Calculated properties

crystal, space group, system, method, remark, result, experiment
ferroelectric LiNbO3, -, shear strain of +2.4% between the [0001] and [1-100] directions, HSE06+BSE, -, lowest direct exciton binding energy 0.610 eV; first bright exciton energy EX 4.599 eV; real part of the complex refractive index at 589 nm with excitonic effects 2.361, unstrained LiNbO3 (R3c): refractive index 2.3 (at 515 nm)
Zr4PdZn, P4/mmm, -, PET-OMat-S (machine-learned potential), -, incompressibility 102 GPa, -
Cu10SnGe, C2/m, at 1.5 GPa, GGA-PBEsol, -, lowest ω_opt(Γ) (< 0 if imaginary) 72.16 1/cm, -
double perovskite La2NaO6Ta, -, (010) in-plane biaxial strain of -0.8%, r²SCAN, -, strain energy Es 0.995 meV/atom; average in-plane stress (tensile positive) -1.446 GPa, -
yttrium scandium aluminum nitride (YSc2AlN4), R3m, -, TM, doubtful: the gap is so narrow that the bands may be inverted, hole conductivity effective mass (directional harmonic mean) 0.409 m_0, -
actinium lutetium sulfide (AcLuS3), Cmcm, -, r²SCAN, -, lowest ω_opt(Γ) (< 0 if imaginary) 53.63 1/cm, -
copper silicide (Cu2Si), P-62m, -, r²SCAN, -, formation energy from the elements 0.0 eV per atom, -
Cd3S6Se2Zn5, P3m1, -, GGA-PBEsol, -, CBM effective mass 0.13 m_0, -
AsBSi2, I-42d, "+1.5% (001) biaxial strain, out-of-plane dimension fixed", PET-MAD-S 1.6+D3(BJ) (machine-learned potential), -, strain energy Es 5.377 meV/atom; average in-plane stress (tensile positive) 3.504 GPa, -
calcium bismuth oxide (Ca4Bi6O13), Amm2, -, LDA, doubtful: it includes the strain energy of another functional's geometry, formation energy from the elements -2.2 eV per atom, -
intermetallic CuAuSn, I4/mmm, -, r²SCAN, -, calculated VBM–CBM gap 0.0 eV, -
InSbSeTe2, C2/m, -, r2SCAN+D3(BJ), -, formation energy from the elements -0.4 eV per atom, -